Formula; Space group; System; measured; Functional; Remark; Result
ZrTiP2Cl2; No. 6; -; -; rVV10; -; lowest optical phonon at the zone centre (negative if imaginary) 102.7 cm⁻¹
InGaSb2; P3m1; (11-20) surface, 8.9 Å film; -; HSE; -; ionization energy 5.1 eV
Hf3CN2; P-3m1; neutral N vacancy, 24-atom cell; -; r²SCAN; -; density of states within about 0.4 eV of the Fermi level 0.264 states/eV per atom
(11-20)-oriented ZrMoN2 surface; No. 187; film thickness 7.3 Å; -; GGA-PBEsol; -; surface energy 2.3 J/m2
GeC; -; ultrathin sheet; -; GGA-PBE; -; electron affinity 2.4 eV
InBP2; -; (11-20) film, about 7 Å thick (on the ordered crystal's own axes); -; GGA-PBEsol; -; "lattice constant a 6.285 Å; lattice constant b 6.607 Å; mean distance to the nearest neighbour 2.082 Å; height between the outermost atoms 6.535 Å"
YTi2Ga4; No. 139; Si_Ga, 6.25% Si-doped; -; r²SCAN; -; density of states within about 0.4 eV of the Fermi level 0.705 states/eV per atom
Ba2AsSbO6; No. 123; -; -; GGA-PBEsol; -; density of states within about 0.4 eV of the Fermi level 0.105 states/eV per atom
(100)-oriented CaBe2Ge2 surface; No. 129; film thickness 5.9 Å; -; rSCAN; doubtful; density of states within about 0.2 eV of the Fermi level 0.440 states/eV per atom
Sb6SeTe8; No. 8; Se_Te× (site 4 of 5), 30-site supercell; -; r²SCAN+D3(BJ); -; "mean outward shift of the defect site's first shell of neighbours -0.038 Å; largest shift of a host atom 0.062 Å"
hexagonal CdTe; -; Bi_Te, 25% Bi doping, -3% biaxial strain in the (0001) plane; -; MS2; -; calculated gap between filled and empty levels 0.000 eV
L10 PdHg; -; Cd_Hg, on 1 of 16 sublattice sites; -; GGA-PBEsol; -; density of states within about 0.4 eV of the Fermi level 0.296 states/eV per atom
SnPtS4; C2/m; sheet, 2 layers; -; PET-OMat-S+D3(BJ) (machine-learned potential); -; cleavage energy 0.4 J/m2
(100)-oriented Ru2CuAl surface; No. 31; film thickness 8.6 Å; -; GGA-PBEsol; -; density of states within about 0.2 eV of the Fermi level 0.888 states/eV per atom
CoPd; No. 166; Va_Co×, in the cobalt-rich limit, using a cell of 32 atoms; -; MACE-MPA-0 (machine-learned potential); -; defect formation energy 1.0 eV
Nb2O5; No. 11; ultrathin sheet, 1L; Nb2O5 (phase not stated): electron affinity 4.25 eV; GGA-PBE; -; electron affinity 6.5 eV
(001)-oriented alpha-PbO2-type TiO2 surface; -; film thickness 4.9 Å; TiO2 (rutile, P42/mnm): mean surface energy 2.2 J/m² (calorimetry); MACE-MPA-0 (machine-learned potential); -; surface energy 0.7 J/m2
Sn3GeSi2N8; No. 6; -; -; DFT-LDA; -; energy of formation -0.5 eV/atom
(100)-oriented ordered GaP0.4As0.6 surface; No. 44; film thickness 7.9 Å; -; r²SCAN; -; electron affinity 4.0 eV
NiRu; No. 123; -; -; GGA-PBEsol; -; "density of states within about 0.2 eV of the Fermi level 1.345 states/eV per atom; mean Fermi velocity 3.813 10⁵ m/s"
(11-20)-oriented LiBaBi surface; No. 187; film thickness 12.1 Å; -; HSE; -; ionization energy 3.2 eV
In2Ga2SSe3; No. 156; Va_Se× (site 3 of 3), 32-site supercell; -; HSE; doubtful; calculated widest gap near the Fermi level 0.501 eV
RuV2WO10; No. 31; -; -; r²SCAN; -; "lattice constant a 5.471 Å; lattice constant b 11.64 Å; lattice constant c 6.788 Å; density 4.202 g/cm³; mean distance to the nearest neighbour 1.752 Å; mean distance from Ru to its 4 nearest neighbours 1.797 Å"
NiO; Fm-3m; (001) surface, 10.2 Å film; NiO (Fm-3m): work function 6.3 eV (photoemission spectroscopy); PBEsol+U; doubtful; work function 4.3 eV